DFT results

HSE06-D3(BJ)//r2SCAN+rVV10 predicts that the reaction C2H5* → H* + C2H4(g) (β-hydride elimination; the group's β H atom goes to the C atom that bore the alkyl) at two neighbouring top atoms (C-C2H5 and C-H) on otherwise hydrogen-covered 4H-SiC(0001̄) (surface cell area 0.98 nm²) (remark: not checked against measurements; a lower path may exist) has an activation energy of 4.17 eV and an activation energy of the reverse reaction starting from the adsorbed products of 3.35 eV.
r2SCAN+rVV10 gives the reaction Mo(NMe2)4 → Mo(NMe2)3* + NMe2* (Mo(NMe2)4 = tetrakis(dimethylamido)molybdenum) at a full inhibitor layer of aniline (bound by aniline → C6H6N* + ½ H2; 2.6 per nm²), less one molecule per cell, on clean molybdenum (110) surface (1.54 nm² surface unit cell) (remark: not checked against measurements; an unconfirmed saddle; its electronic state is in doubt) an activation energy E_a referenced to the adsorbed state of 1.04 eV.
r2SCAN+rVV10 gives the etch step (*N)3Si(NH2) + H2O(g) → (*N)3Si(OH) + NH3(g) (H2O replacing NH2) on amorphous Si3N4 with 4.3 NH2 and 4.3 NH per nm² (at the Si that starts bonded to N at 1.72, N at 1.75, N at 1.77 and N at 1.77 Å, whose 1.72 Å bond breaks, 1.16 nm² cell) (remark: this method missed its lab check on barriers; its edge-sharing tetrahedra may be unusually reactive; one patch of a glass that a learned potential made; one site of one small amorphous model; the surface is metastable, as it has a lower form) a forward barrier from the adsorbed state of 1.58 eV, a transition-state energy relative to the separated reactants of 0.84 eV and a reverse barrier height measured from the adsorbed product state of 1.65 eV.
r2SCAN+rVV10 predicts that the reaction PH3 → PH2* + H* on bare Ge(100), with buckled dimers (p(2×2)) (1.28 nm² cell) (remark: this method missed its lab check on barriers; a lower path may exist) has an activation energy E_a referenced to the adsorbed state of 0.62 eV and a transition-state energy relative to the separated reactants of -0.42 eV.